First-principles data

clean Cu(111) surface, reaction Hf(NMe2)4 → C8H23HfN4* + H* (by C-H scission; Hf(NMe2)4 = tetrakis(dimethylamido)hafnium) at a full inhibitor layer of benzotriazole (bound by benzotriazole → C6H4N3* + ½ H2; 4.7 per nm²), less one molecule per cell,, slab cell with a surface area of 1.48 nm²
functional: optB88-vdW//r2SCAN+rVV10
remark: not checked against measurements; the inhibitors move aside, over an unknown barrier
transition-state energy (relative to the separated reactants): 0.63 eV
activation barrier (from the adsorbed state): 1.52 eV
reaction energy (from the separated reactants to the adsorbed products): -0.53 eV

low-density amorphous InGaZnO₄ (mass density 4.75 g/cm³) containing an H_i defect, q = -1, H attached to an O that binds Zn at 2.00 Å, 2.01 Å and 2.06 Å, with the second-nearest O 1.73 Å from H
functional: r2SCAN
remark: a learned potential made the glass; this method's wavenumbers just missed their lab check
harmonic O-H stretch wavenumber: 3046 cm-1
O-H bond length: 0.998 Å
Bader charge of H: 0.60 e

bare NiSi(010), in the setting Pnma, whose b is the shortest axis, surface Ni atom (bonded to 5 Si, and to Al of the adsorbate; 0.1 Å below the adsorbate-free surface's top heavy atom) beside reacted AlMe3 (split into C2H6Al (on Ni and Si) and CH3 (on Si)), coverage 0.89 per nm²
functional: r2SCAN ΔSCF on r2SCAN+rVV10 geometries
remark: its lab check passed, but had no case like this; the thin slab distorts; the surface is metastable, as it has a lower form; its calibration, in a metal, may not carry over; other products may be lower
core-level Ni 2p3/2 binding energy (from the Fermi level, calibrated to one measured line): 853.15 eV

CH3F adsorbed on Si-terminated C54-TiSi2(111)
functional: detailed balance with unit sticking on rev-vdW-DF2
remark: this method missed its lab check on binding energies
log10 of the desorption rate constant in s⁻¹ (200 °C): 12.4
log10 of the desorption rate constant in s⁻¹ (300 °C): 12.5
log10 of the desorption rate constant in s⁻¹ (400 °C): 12.6

near-interface V_N, Si₃N₄ on the polar faces of GaN, 3.3 Å into the GaN from interface 2 (N-face (0001̄) GaN against Si₃N₄), site bonded to 4 Ga
functional: r2SCAN
remark: one site in one model; a metastable level in HSE06; the same calculation in HSE06 missed its lab check
transition level above valence band of GaN (+3/+2): 0.09 eV
transition level above valence band of GaN (+2/+1): 0.10 eV

single Cl-for-Nb substitution 3.3 Å under the terminating Si plane of NbSi₂(101̄2), Cl displaced from the lattice site after relaxation
functional: rev-vdW-DF2
remark: this method missed its lab check on pure metals; a host atom moved far off its site; metastable, as a structure with a displaced host atom lies lower
substitution energy (Cl taken from gaseous HCl minus ½ H2, Nb returned to solid Nb): 4.95 eV
segregation energy (from the like site 4.1 Å deep, negative if this site is favored): -0.42 eV

one absorbed water molecule (undissociated or split into a hydroxyl pair) in an amorphous oxide with cation ratio In:Ga:Zn = 1:4:1, at a site beside a void where it rests at charge 0 as two hydroxyls, with O bonded to Ga at 2.01 Å, In at 2.11 Å, and O bonded to Ga at 1.93 Å, In at 2.33 Å, Fermi level at the conduction band minimum, against water vapour
functional: DD-PBE0
remark: a learned potential made the glass; not checked against measurements, and a related check on crystals missed; without dispersion; one site in one model
formation energy (charge 0): -0.58 eV

amorphous Ga-Zn oxide (Ga:Zn = 1:2), Zn atom (bonded to 4 O; 3.96 Å from the defect) at interstitial H (charge -1; as H on metal; nearest metals Zn at 1.6 Å, Zn at 1.8 Å, Zn at 2.8 Å, Zn at 3.2 Å and Ga at 3.3 Å)
functional: LAK on r2SCAN geometries
remark: such values missed their lab check; a learned potential made the glass; usually not the lowest form at this charge; includes a lasting rearrangement of the glass
quadrupole coupling C_Q of ⁶⁷Zn: 15.9 MHz

silicon–rubidium neutral-atom pair in isolation, b = 0 trajectory on the lowest electronic state found, as a function of relative translational energy
functional: scalar-relativistic ωB97M-V
remark: not checked against measurements
distance of closest approach (at 1000 eV): 0.512 Å
distance of closest approach (at 3000 eV): 0.3349 Å

α-cristobalite SiO₂(101) (initially 4.9 F/nm²) after 1.2 (O → 2 F) exchanges per nm², A = 1.63 nm² per surface cell
functional: r2SCAN+rVV10
mean Bader charge (added F bonded to 1 Si): -0.86 e
mean F-Si bond length (added F bonded to 1 Si): 1.574 Å

gas-phase dissociative electron attachment e⁻ + Pd(allyl)H → Pd(allyl) + H⁻
functional: ωB97M-V//ωB97X-D3(BJ)
remark: not checked against measurements
thermochemical threshold energy at 0 K: 1.91 eV

an O vacancy holding two H in amorphous In-Ga-Zn oxide (In:Ga:Zn = 1:2:1)
functional: HSE06
remark: a learned potential made the glass; not checked against measurements; the RPA puts such levels lower in energy
standard deviation over sites of the transition level (+2/0): 0.18 eV
standard deviation over sites of the transition level (+2/0, after any downhill hop at each charge): 0.22 eV

surface V_Rh on RhAl(211) (CsCl prototype, Al/Rh termination), unreconstructed
functional: r2SCAN + transition-state theory with r2SCAN vibrations
remark: this method missed its lab check on pure metals' adatoms; uses lower magnetic states in which it wasn't relaxed; this ideal face wouldn't be stable in equilibrium
log10 of the defect's own diffusion coefficient in cm²/s at 300 °C (along [01-1]): -23.3

decomposition of surface-bound CHC to surface-bound C2 and hydrogen adatom on Ru(101̄5)
functional: harmonic transition-state theory on RPBE//rev-vdW-DF2
log10 of the forward rate constant in s⁻¹ (200 °C): 5.8
log10 of the forward rate constant in s⁻¹ (300 °C): 7.1
log10 of the forward rate constant in s⁻¹ (400 °C): 8.1
log10 of the backward rate constant in s⁻¹ (300 °C, per site at unit coverages): 6.5

Cl_O in amorphous In-Ga oxide (In:Ga = 1:5), at an O position whose bonds measured 1.87 and 1.89 Å to Ga and 2.13 Å to In before the defect was introduced
functional: DD-PBE0
remark: a learned potential made the glass; not checked against measurements; one site in one model; includes a lasting rearrangement of the glass
reaction energy of filling the O vacancy (negative if favourable) (from ½Cl2, charge 0 when empty and +1 when filled, Fermi level at the conduction band minimum): -1.33 eV

bare Mo(110), reaction RuO4 → Ru* + O* + O* + O* + O*, 1.12 nm² cell, gas at 10 Pa
functional: transition-state theory on r2SCAN+rVV10
remark: this method missed its lab check on sticking probabilities
log10 of the net rate per site in s⁻¹, ignoring competing reactions (150 °C): -19.9
log10 of the net rate per site in s⁻¹, ignoring competing reactions (250 °C): -13.4
log10 of the net rate per site in s⁻¹, ignoring competing reactions (350 °C): -9.1
log10 of the net rate per site in s⁻¹, ignoring competing reactions (450 °C): -5.9

wurtzite GaN with Zn on 12.5% of the cation sites and compensating vacancies on 4.17% of the N sites, stress-free, one quasi-random Ga42Zn6N46 cell, uniform polarization reversal through the layered hexagonal structure
functional: r2SCAN+rVV10
remark: this method missed its lab check; real films switch at far lower fields
intrinsic coercive field from the path's steepest slope (forward): 41.7 MV/cm
intrinsic coercive field from the path's steepest slope (backward): 39.7 MV/cm

vapor-phase elimination of atomic F from TiHF₂ to give TiHF
functional: CCSD(T)//ωB97X-D3(BJ)
remark: not checked against measurements
bond dissociation energy at 0 K: 6.55 eV

clean NiAl(110), surface Al atom (bonded to 6 Ni and 3 Al, and to O of the adsorbate; 0.2 Å above the adsorbate-free surface's top heavy atom) beside intact adsorbed Ti(OMe)4, adsorption density 1.08 nm⁻²
functional: PBEsol ΔSCF on r2SCAN+rVV10 geometries
remark: its lab check passed, but had no case like this
core-level Al 2p3/2 binding-energy shift (relative to the substrate's own line): 0.32 eV

wz-AlN with Zr and compensating vacancies on 12.5% and 4.17% of the cation lattice sites, respectively, fully relaxed, single Al₄₀Zr₆N₄₈ SQS
functional: HSE06
remark: the same calculation in r2SCAN+rVV10 missed its lab check
optical permittivity perpendicular to c: 4.55
optical permittivity along c: 4.72

amorphous 4:2:3 indium-gallium-zinc oxide, O atom (neighbours Ga at 1.86 Å (which has 4 O), Ga at 1.90 Å (4 O), In at 2.18 Å (5 O); 2.46 Å from the defect) at an O vacancy (charge 0; the missing O was bonded to 3 In; nearest metals In at 1.6 Å, In at 2.0 Å, In at 2.2 Å, Ga at 3.0 Å and Zn at 3.2 Å)
functional: r2SCAN with a full core hole
remark: such values missed their lab check; a learned potential made the glass
shift of the onset of the O K-edge absorption (relative to the same atom without the defect): -0.23 eV
shift of the centroid of the O K-edge absorption (relative to the same atom without the defect): -0.03 eV

CoSi2, B step (close-packed, with a triangular microfacet) on the (111) surface, fluorite structure, unreconstructed, terrace ending in a whole Si-Co-Si layer, one layer high, from the vicinal (221) surface with terraces 10.8 Å wide, third lowest-energy edge termination in PBEsol at midway chemical potentials, whose least coordinated atom is Co with 4 neighbours, with 1 fewer Si atom per period than the crystal and its terraces would have
functional: RPBE on rescaled PBEsol geometries
remark: such dipoles came out smaller than the few measured ones
step dipole moment per period (positive if it lowers the work function): 0.541 D

amorphous 5:1:6 indium-gallium-zinc oxide, O atom (of a hydroxyl; neighbours Zn at 2.06 Å (which has 4 O), Zn at 2.11 Å (4 O), In at 2.25 Å (6 O); H at 1.001 Å; 1.0 Å from the defect) at interstitial H (charge +1; as a hydroxyl; nearest metals Zn at 2.4 Å, Zn at 2.5 Å, In at 2.5 Å, Zn at 2.5 Å and Ga at 2.6 Å)
functional: LAK on r2SCAN geometries
remark: such values missed their lab check; a learned potential made the glass
quadrupole coupling C_Q of ¹⁷O: 4.56 MHz
field-gradient asymmetry η: 0.80

wz-Al₀.₆₇Sc₀.₃₃N with a cation-site Ga concentration of 16.7%, (0001) film, biaxial strain ε = +1%, one quasi-random cation arrangement in an Al₂₄Sc₁₆Ga₈N₄₈ cell
functional: HSE06 on r2SCAN+rVV10 geometries
remark: this method missed its lab check
calculated band gap (counting any defect levels): 4.3 eV